{"formula": "trigonal Sr₃MgNb₂O₉ (strontium magnesium niobate)", "sg": "P-3m1", "xc": "DFT-PBE", "remark": "doubtful", "lowest q = 0 optical phonon frequency ν_opt (minus sign if imaginary) [cm⁻¹]": -59.63}
{"formula": "trigonal SnGe₃", "sg": "P3m1", "case": "+1.5% [1-100]/[11-20] shear strain", "xc": "GFN1-xTB (tight binding)", "lowest q = 0 optical phonon frequency ν_opt (minus sign if imaginary) [cm⁻¹]": 28.53}
{"formula": "monoclinic ScYN₂", "sg": "C2/m", "xc": "SevenNet-l3i5 (machine-learned potential)", "lowest q = 0 optical phonon frequency ν_opt (minus sign if imaginary) [cm⁻¹]": 139.4}
{"formula": "FePtNi3", "sg": "I4mm", "xc": "PET-OMat-S (machine-learned potential)", "lowest q = 0 optical phonon frequency ν_opt (minus sign if imaginary) [cm⁻¹]": 93.07}
{"formula": "orthorhombic Ba₂OI₂", "sg": "Ibam", "xc": "MACE-MPA-0 (machine-learned potential)", "lowest q = 0 optical phonon frequency ν_opt (minus sign if imaginary) [cm⁻¹]": 46.10}
{"formula": "RbLi4La", "sg": "P6/mmm", "case": "-1% uniaxial strain along [0001]", "xc": "MACE-MPA-0 (machine-learned potential)", "remark": "doubtful: it relaxed to a cell whose proportions differ from the given one's by over 8%", "lowest q = 0 optical phonon frequency ν_opt (minus sign if imaginary) [cm⁻¹]": 23.75}
{"formula": "trigonal LaLuO₃ (lanthanum lutetium oxide)", "sg": "P3m1", "xc": "DFT-PBEsol", "lowest q = 0 optical phonon frequency ν_opt (minus sign if imaginary) [cm⁻¹]": 100.0, "mean high-frequency relative permittivity": 4.605, "mean long-wavelength refractive index": 2.146, "birefringence (n_e − n_o)": -0.033}
{"formula": "rhombohedral K₄ZnBiAs", "sg": "R3m", "xc": "DFT-PBE", "lowest q = 0 optical phonon frequency ν_opt (minus sign if imaginary) [cm⁻¹]": 25.26}